A-type lanthanum oxide, Si(La)–N(O) complex, charge +1, spin 1/2, on the O site with 6 La at a mean 2.73 Å, about Cs symmetry, nucleus: La with 6 O at 2.35 to 2.88 Å and 1 N at 2.75 Å, 2.75 Å from the atom with the most spin, mean of 2 alike by HSE06 (remark: this charge is never the stable one; the isotropic part lacks core polarization) → ¹³⁹La isotropic hyperfine coupling constant -15.7 MHz, lanthanum-139 axial hyperfine parameter b (with A∥ = a + 2b) -1.55 MHz